Relaxed structures from a DFT study of these cases:
- a 2-atom Cu cluster on Ge(100)-(2×1), with one H on each dimer atom
- a single Cu adatom on Ge(100)-(2×1), with one H on each dimer atom
- a 3-atom Cu cluster on Ge(100)-(2×1), with one H on each dimer atom
- a 4-atom Cu cluster on Ge(100)-(2×1), with one H on each dimer atom
- a 5-atom Cu cluster on Ge(100)-(2×1), with one H on each dimer atom
- a 6-atom Cu cluster on Ge(100)-(2×1), with one H on each dimer atom

They can include metastable forms and reference structures, such as a clean host or a free molecule. Learned potentials proposed many of the starting structures, and made any amorphous part.

A slab (Cu2Ge56H24), relaxed in r2SCAN+rVV10 with the first 32 atoms held:
82
Lattice="11.3135 0 0 0 11.3135 0 0 0 29.2" pbc="T T F"
H 3.676 0.85 2.007
H 9.33 0.848 2
H 4.807 1.982 2.007
H 10.466 1.984 2
H 0.845 3.676 2
H 6.504 3.679 2.007
H 1.981 4.812 2
H 7.635 4.81 2.007
H 3.673 6.505 2
H 9.332 6.507 2.007
H 4.81 7.641 2
H 10.464 7.638 2.007
H 0.847 9.335 2.007
H 6.502 9.333 2
H 1.979 10.467 2.007
H 7.638 10.469 2
Ge 2.827 0.002 2.937
Ge 8.484 0.002 2.937
Ge -0.001 2.83 2.937
Ge 5.656 2.83 2.937
Ge 2.827 5.659 2.937
Ge 8.484 5.659 2.937
Ge -0.001 8.487 2.937
Ge 5.656 8.487 2.937
Ge 1.413 1.416 4.352
Ge 7.07 1.416 4.352
Ge 4.241 4.244 4.352
Ge 9.898 4.244 4.352
Ge 1.413 7.073 4.352
Ge 7.07 7.073 4.352
Ge 4.241 9.901 4.352
Ge 9.898 9.901 4.352
Ge 0.013 5.648 5.741
Ge 11.292 0.023 5.759
Ge 8.508 2.805 5.76
Ge 2.81 2.852 5.75
Ge 5.643 5.673 5.763
Ge 2.855 8.463 5.768
Ge 8.455 8.507 5.764
Ge 5.667 11.299 5.757
Ge 4.249 1.431 7.096
Ge 7.079 4.24 7.097
Ge 9.909 7.08 7.089
Ge 1.417 9.903 7.091
Ge 1.42 4.271 7.207
Ge 9.898 1.413 7.257
Ge 4.245 7.059 7.268
Ge 7.034 9.889 7.253
Ge 2.815 0.024 8.45
Ge 5.65 2.856 8.479
Ge 8.51 5.65 8.451
Ge 0.009 8.496 8.462
Ge 0.031 2.863 8.658
Ge 2.823 5.652 8.738
Ge 8.456 11.296 8.686
Ge 5.651 8.453 8.78
Ge 1.5 1.4 9.972
Ge 7.004 1.49 9.99
Ge 9.88 4.327 9.981
Ge 7.207 6.981 10.035
Ge 9.959 9.836 9.978
Ge 4.341 4.22 10.077
Ge 1.333 7.2 10.071
Ge 4.125 10.073 10.075
Cu 3.794 7.681 10.4
Ge 0.416 10.939 11.235
Ge 5.152 0.587 11.313
Ge 3.359 2.33 11.283
Ge 8.132 3.23 11.279
Ge 6.398 5.014 11.276
Ge 10.803 6.18 11.297
Ge 9.058 7.969 11.284
Ge 2.153 9.177 11.409
Cu 4.411 6.081 11.904
H 11.3 0.046 12.653
H 2.949 2.669 12.728
H 8.553 2.796 12.693
H 5.817 5.465 12.747
H 11.168 5.784 12.737
H 8.673 8.348 12.724
H 5.525 0.194 12.752
H 2.46 8.843 12.878

A slab (Cu3Ge56H24), relaxed in r2SCAN+rVV10 with the first 32 atoms held:
83
Lattice="11.3135 0 0 0 11.3135 0 0 0 29.2" pbc="T T F"
H 3.676 0.85 2.007
H 9.33 0.848 2
H 4.807 1.982 2.007
H 10.466 1.984 2
H 0.845 3.676 2
H 6.504 3.679 2.007
H 1.981 4.812 2
H 7.635 4.81 2.007
H 3.673 6.505 2
H 9.332 6.507 2.007
H 4.81 7.641 2
H 10.464 7.638 2.007
H 0.847 9.335 2.007
H 6.502 9.333 2
H 1.979 10.467 2.007
H 7.638 10.469 2
Ge 2.827 0.002 2.937
Ge 8.484 0.002 2.937
Ge -0.001 2.83 2.937
Ge 5.656 2.83 2.937
Ge 2.827 5.659 2.937
Ge 8.484 5.659 2.937
Ge -0.001 8.487 2.937
Ge 5.656 8.487 2.937
Ge 1.413 1.416 4.352
Ge 7.07 1.416 4.352
Ge 4.241 4.244 4.352
Ge 9.898 4.244 4.352
Ge 1.413 7.073 4.352
Ge 7.07 7.073 4.352
Ge 4.241 9.901 4.352
Ge 9.898 9.901 4.352
Ge 5.65 5.671 5.748
Ge 8.471 8.493 5.749
Ge 11.301 0.029 5.765
Ge 2.8 2.841 5.765
Ge 8.502 2.81 5.763
Ge 0.019 5.641 5.763
Ge 2.837 8.483 5.758
Ge 5.659 11.305 5.757
Ge 4.183 1.364 7.121
Ge 7.054 4.231 7.106
Ge 9.912 7.089 7.106
Ge 1.465 9.96 7.121
Ge 4.242 7.066 7.218
Ge 7.076 9.901 7.218
Ge 9.894 1.414 7.255
Ge 1.415 4.249 7.254
Ge 5.593 2.815 8.437
Ge 8.512 5.63 8.448
Ge 0.014 8.549 8.437
Ge 2.976 11.167 8.634
Ge 0.019 2.81 8.697
Ge 2.833 5.694 8.702
Ge 5.606 8.536 8.663
Ge 8.448 11.31 8.702
Ge 1.519 1.31 10.005
Ge 6.803 1.368 9.972
Ge 4.305 4.187 10.001
Ge 9.846 4.296 10.026
Ge 1.461 7.34 9.972
Cu 3.425 9.03 10.013
Ge 9.956 9.838 10.001
Cu 5.11 10.717 10.012
Ge 7.207 6.935 10.056
Cu 5.631 8.511 11.048
Ge 7.921 3.226 11.221
Ge 10.916 6.222 11.221
Ge 6.208 5.048 11.282
Ge 9.095 7.934 11.283
Ge 3.177 2.49 11.357
Ge 0.339 10.966 11.357
Ge 4.864 0.78 11.932
Ge 2.049 9.28 11.933
Ge 4.398 9.745 12.646
H 11.06 0.224 12.657
H 8.292 2.841 12.666
H 2.605 3.082 12.658
H 5.839 5.405 12.733
H 11.301 5.85 12.666
H 8.738 8.303 12.733
H 5.894 1.359 12.921
H 1.47 8.249 12.922

A slab (Cu6Ge56H24), relaxed in r2SCAN+rVV10 with the first 32 atoms held:
86
Lattice="11.3135 0 0 0 11.3135 0 0 0 29.2" pbc="T T F"
H 3.676 0.85 2.007
H 9.33 0.848 2
H 4.807 1.982 2.007
H 10.466 1.984 2
H 0.845 3.676 2
H 6.504 3.679 2.007
H 1.981 4.812 2
H 7.635 4.81 2.007
H 3.673 6.505 2
H 9.332 6.507 2.007
H 4.81 7.641 2
H 10.464 7.638 2.007
H 0.847 9.335 2.007
H 6.502 9.333 2
H 1.979 10.467 2.007
H 7.638 10.469 2
Ge 2.827 0.002 2.937
Ge 8.484 0.002 2.937
Ge -0.001 2.83 2.937
Ge 5.656 2.83 2.937
Ge 2.827 5.659 2.937
Ge 8.484 5.659 2.937
Ge -0.001 8.487 2.937
Ge 5.656 8.487 2.937
Ge 1.413 1.416 4.352
Ge 7.07 1.416 4.352
Ge 4.241 4.244 4.352
Ge 9.898 4.244 4.352
Ge 1.413 7.073 4.352
Ge 7.07 7.073 4.352
Ge 4.241 9.901 4.352
Ge 9.898 9.901 4.352
Ge 11.304 0.016 5.755
Ge 2.812 2.839 5.755
Ge 8.492 2.809 5.756
Ge 0.02 5.651 5.755
Ge 5.638 5.662 5.772
Ge 2.836 8.471 5.756
Ge 8.48 8.504 5.772
Ge 5.671 11.306 5.756
Ge 4.24 1.415 7.115
Ge 7.053 4.208 7.125
Ge 9.934 7.089 7.125
Ge 1.414 9.903 7.115
Ge 9.932 1.441 7.211
Ge 1.388 4.21 7.211
Ge 4.175 7.037 7.22
Ge 7.105 9.968 7.22
Cu 5.894 8.249 8.21
Ge 8.562 5.58 8.428
Ge 5.624 2.805 8.535
Ge 0.024 8.518 8.535
Ge 2.84 11.302 8.526
Ge 8.466 0.101 8.653
Ge 0.023 2.806 8.684
Ge 2.728 5.676 8.653
Ge 4.454 9.689 9.502
Ge 7.204 6.938 9.908
Cu 4.659 7.119 9.914
Cu 7.025 9.483 9.915
Ge 4.291 4.255 10
Ge 9.865 4.277 10.02
Ge 9.887 9.851 10
Ge 1.473 1.356 10.052
Ge 6.928 1.427 10.099
Ge 1.402 7.215 10.099
Cu 3.043 8.456 11.181
Cu 5.686 11.099 11.181
Ge 7.984 3.301 11.263
Ge 6.25 5.11 11.275
Ge 10.841 6.158 11.263
Ge 9.032 7.892 11.274
Ge 2.979 2.737 11.4
Ge 0.092 11.163 11.399
Ge 5.4 8.743 11.742
H 10.585 0.702 12.388
H 2.127 3.557 12.388
Cu 3.741 10.401 12.501
Ge 4.471 1.244 12.594
Ge 1.585 9.671 12.594
H 8.357 3 12.727
H 5.877 5.498 12.717
H 11.142 5.786 12.727
H 8.645 8.265 12.717
H 5.329 2.083 13.561
H 0.746 8.814 13.562
